DFT results

Crystal & Space group & Theory & Magnetic moment [μB per atom] \\
\hline
CaSnF6 & R-3 & PBE & 0.00 \\
HgPd2F6 (mercury palladium fluoride) & R3 & HSE06 & 0.00 \\
intermetallic Ta2ReIr & Fm-3m & r2SCAN & 0.00 \\
BeO & Fm-3m & PBE & 0.00 \\
Hf2SbS5I & C2/m & r2SCAN+rVV10 & 0.00 \\
In2Ba7Se6F8 & C2/m & r2SCAN & 0.00 \\
Zr2Rh3Si (zirconium rhodium silicide) & R-3m & r2SCAN & 0.00 \\
Y3Co3Sb4 (yttrium cobalt antimonide) & Fdd2 & r2SCAN & 0.00 \\